The (11-23) face of MgTa2B6 (R-3m) (slab: large) was studied in r²SCAN, where its ΔE_H* (r2SCAN) equals -1.08 eV, its ΔE_N* (r2SCAN) equals -1.60 eV and its hydrogen adsorption energy minus nitrogen adsorption energy with the r2SCAN meta-GGA functional equals 0.52 eV. The (0001) surface of C40 NbSi2 (P6222) (slab: large) was studied in r²SCAN, where its ΔE_H* (r2SCAN) equals -0.38 eV. Ni3Ga2Al (P-3m1) (slab: large) was studied in r²SCAN, where its ΔE_H* (r2SCAN) equals -0.42 eV. The (0001) surface of Ba2La2Cu13 (R-3m) (slab: large) was studied in r²SCAN, where its ΔE_H* (r2SCAN) equals -0.51 eV, its CH3 adsorption energy (r2SCAN) equals 0.20 eV and its r2SCAN adsorption energy of H relative to that of CH3 equals -0.72 eV. The (1 0 0) face of TiTa3C4 (Pm-3m) was studied in r²SCAN, where its ΔE_H* (r2SCAN) equals 0.07 eV, its ΔE_Cl* (r2SCAN) equals -1.49 eV and its hydrogen adsorption energy minus chlorine adsorption energy with the r2SCAN meta-GGA functional equals 1.56 eV. Within r²SCAN, the (1 0 0) face of zirconium dialuminide (Cmmm) (slab: large) is found to have a ΔE_H* (r2SCAN) of -0.40 eV, a ΔE_N* (r2SCAN) of -1.36 eV and a hydrogen adsorption energy minus nitrogen adsorption energy with the r2SCAN meta-GGA functional of 0.96 eV. Within r²SCAN, the (10-14) face of ZrTaC2 (R-3m) (slab: large) is found to have a ΔE_H* (r2SCAN) of -0.02 eV, a ΔE_S* (r2SCAN) of -1.11 eV and a hydrogen adsorption energy minus sulfur adsorption energy with the r2SCAN meta-GGA functional of 1.09 eV. Within r²SCAN, the (1 1 0) face of Mn2FeGaAl2 (Pmmm) (slab: large) is found to have a ΔE_H* (r2SCAN) of -0.42 eV. Within r²SCAN, the (1 0 0) face of Ca2LaV2O7 (Cmc2_1) (slab: large) is found to have a ΔE_H* (r2SCAN) of 0.04 eV. Within r²SCAN, the (10-10) face of hexagonal rhenium diboride (P6_3/mmc) (slab: large) is found to have a ΔE_H* (r2SCAN) of -0.85 eV, a ΔE_S* (r2SCAN) of -2.15 eV and a hydrogen adsorption energy minus sulfur adsorption energy with the r2SCAN meta-GGA functional of 1.30 eV. The (0001) surface of WPt3 (P-3m1) (slab: large) was studied in r²SCAN, where its ΔE_H* (r2SCAN) equals -0.54 eV, its OH adsorption energy (r2SCAN) equals 1.12 eV and its r2SCAN adsorption energy of H relative to that of OH equals -1.66 eV. Within r²SCAN, the (0 1 0) face of HfGe (Cmcm) (slab: large) is found to have a ΔE_H* (r2SCAN) of 0.33 eV. The (1 3 1) face of CaYNi4Si4 (Cmmm) (slab: large) was studied in r²SCAN, where its ΔE_H* (r2SCAN) equals -0.50 eV, its ΔE_N* (r2SCAN) equals -1.03 eV and its hydrogen adsorption energy minus nitrogen adsorption energy with the r2SCAN meta-GGA functional equals 0.53 eV. Within r²SCAN, the (0 0 1) face of ZrGa (I4_1/amd) (slab: large) is found to have a ΔE_H* (r2SCAN) of -0.51 eV, a ΔE_N* (r2SCAN) of -1.16 eV and a hydrogen adsorption energy minus nitrogen adsorption energy with the r2SCAN meta-GGA functional of 0.65 eV. Within r²SCAN, the (01-18) face of CuZnSe2 (R3m) (slab: large) is found to have a ΔE_H* (r2SCAN) of -0.33 eV, a CO adsorption energy (r2SCAN) of -0.70 eV and a r2SCAN adsorption energy of H relative to that of CO of 0.37 eV. Within r²SCAN, the (001) surface of ScZr5Cu2Ga2Si7S2 (Pmmn) (slab: large) is found to have a ΔE_H* (r2SCAN) of 0.08 eV, a CO adsorption energy (r2SCAN) of -0.88 eV and a r2SCAN adsorption energy of H relative to that of CO of 0.97 eV. Within r²SCAN, the (0 0 1) face of AgPdIn2Te4 (I-42m) (slab: large) is found to have a ΔE_H* (r2SCAN) of -0.18 eV, an OOH adsorption energy (r2SCAN) of 3.58 eV and a r2SCAN adsorption energy of H relative to that of OOH of -3.77 eV. Within r²SCAN, the (3 1 -1) face of LaInPb5 (Cm) (slab: large) is found to have a ΔE_H* (r2SCAN) of 0.10 eV, a CO adsorption energy (r2SCAN) of -0.71 eV and a r2SCAN adsorption energy of H relative to that of CO of 0.81 eV. The (10-10) face of Mg2CuZn3 (P6_3/mmc) was studied in r²SCAN, where its ΔE_H* (r2SCAN) equals -0.21 eV, its CH3 adsorption energy (r2SCAN) equals 0.77 eV and its r2SCAN adsorption energy of H relative to that of CH3 equals -0.98 eV. The (1 1 -2) face of Rh7In3 (C2/m) was studied in r²SCAN, where its ΔE_H* (r2SCAN) equals -0.80 eV, its ΔE_S* (r2SCAN) equals -2.29 eV and its hydrogen adsorption energy minus sulfur adsorption energy with the r2SCAN meta-GGA functional equals 1.49 eV. The (0001) face of Ti3NbIn2N2 (P3m1) was studied in r²SCAN, where its ΔE_H* (r2SCAN) equals -1.30 eV. The (1 1 0) face of LiMgPdSn-type MnCoNiGa (slab: large) was studied in r²SCAN, where its ΔE_H* (r2SCAN) equals -0.89 eV, its ΔE_N* (r2SCAN) equals -0.85 eV and its hydrogen adsorption energy minus nitrogen adsorption energy with the r2SCAN meta-GGA functional equals -0.04 eV. The (0001) surface of Pd4VMo7N6 (R3m) was studied in r²SCAN, where its ΔE_H* (r2SCAN) equals -0.37 eV, its ΔE_S* (r2SCAN) equals -1.42 eV and its hydrogen adsorption energy minus sulfur adsorption energy with the r2SCAN meta-GGA functional equals 1.05 eV. Within r²SCAN, the (1 1 0) face of ScNi3Cu2 (Cmmm) is found to have a ΔE_H* (r2SCAN) of -0.75 eV, a ΔE_N* (r2SCAN) of -1.15 eV and a hydrogen adsorption energy minus nitrogen adsorption energy with the r2SCAN meta-GGA functional of 0.40 eV.